Computed values

- intermetallic YMgCu₄ [F4̄3m, #216]: PBEsol unit cell dimension a 7.1202 angstrom
- non-crystalline In–Ga–Zn oxide with [In]:[Ga]:[Zn] = 2:1:2, O atom (bonded to 1 In, 1 Ga and 1 Zn at 1.83 to 2.11 Å), quenched sample no. 1, free of defects: LAK on r2SCAN geometries (remark: such values missed their lab check; a learned potential made the glass) ¹⁷O quadrupolar coupling constant C_Q 4.64 MHz
- Mo(110)-(2×1) with 0.5 ML of O in threefold hollow sites, C atom (bonded to H and 2 N; C-N 1.34 Å) of intact adsorbed 1,2,4-triazole, adsorption density 0.89 nm⁻²: PBEsol ΔSCF on r2SCAN+rVV10 geometries (remark: its lab check passed, but had no case like this) C 1s XPS peak position on a Fermi-referenced binding-energy scale calibrated with one measured line 285.76 eV
- polar orthorhombic (Pca21) HfO₂ with Si on 9.38% of the cation sites, mechanically free, single Hf₂₉Si₃O₆₄ SQS, monodomain, long axis as 1, polarization as 3, sign of P taken from the fluorite reference: LDA (remark: not checked against measurements) elastic constant C11 322 GPa, elastic constant C22 397 GPa, elastic constant C33 388 GPa, elastic constant C23 145 GPa, elastic constant C13 104 GPa, elastic constant C12 138 GPa
- zinc oxide ZnO [P6₃mc, #186], N solute atom at an O lattice site near the I2 SF on (0001), charge state -1: r2SCAN (remark: not checked against measurements) dopant segregation energy at the site closest to the fault plane, taken from the side of the polar fault with the lower dopant energy, negative values meaning segregation is favored 0.052 eV, dopant segregation energy at the most favorable site near the fault, taken from the side of the polar fault with the lower dopant energy, negative values meaning segregation is favored -0.011 eV
- excess Ru atom in non-crystalline Zr₂Al₂O₇, q = -1, midgap Fermi level, mean over the most stable site in each supercell: DD-PBE0 on r2SCAN geometries (remark: not checked against measurements; a learned potential made the glass) solution energy relative to an isolated Ru atom -0.42 eV
- cubic Y₂O₃, Cu in an interstitial position: r2SCAN with HSE06 band edges (remark: a lower state may be missing; the guest may have taken a host atom's site; the carriers may be the host's own; a further charge may be stable) lowest stable charge state -1 e
- B-Ta2O5 [C2/c], P on Ta's site: r2SCAN with HSE06 band edges (remark: a further charge may be stable) highest stable charge q 0.00 e, lowest stable charge state -2 e
- gaseous MoBr(CO)2, name: bromodicarbonylmolybdenum: ωB97M-V//ωB97X-D3(BJ) (remark: a ground state's spin is unsure) Eel(doublet) − Eel(quartet) 0.15 eV
- regular Al-O bond near the amorphous Al₂O₃/bixbyite In₂O₃(001) interface, 2.0 Å into the amorphous Al2O3 from interface 2, total charge 0, reaction: Al-O + H2 → Al-H + H-O: r2SCAN+rVV10 (remark: one path at one site in one model; may include a change elsewhere in the stack; an end point may not be fully relaxed; the path dips below its start; not checked against measurements) forward activation energy 0.30 eV, reaction energy -0.27 eV
- amorphous Al2O3 with 7.2 OH per nm², reaction O-H* + SiMe3(NMe2) → O-SiMe3* + HNMe2 (SiMe3(NMe2) = (dimethylamino)trimethylsilane), 1.11 nm² cell: optB88-vdW//r2SCAN+rVV10 (remark: not checked against measurements; one patch of a glass that a learned potential made; the gaseous product is hardly bound there; the slab has a lower form) energy of the adsorbed products relative to the separated reactants -0.52 eV
- Ru(0001)-p(2×2)-O (θ = 1/4, hcp sites), surface Ru atom (bonded to O and 9 Ru, and to C of the adsorbate; 1.1 Å below the adsorbate-free surface's top heavy atom) beside intact adsorbed butanal, adsorption density 0.99 nm⁻²: PBEsol ΔSCF on r2SCAN+rVV10 geometries (remark: its lab check passed, but had no case like this) Ru 3d5/2 XPS peak position on a Fermi-referenced binding-energy scale calibrated with one measured line 279.99 eV, Ru 3d5/2 binding energy shift relative to the substrate peak 0.00 eV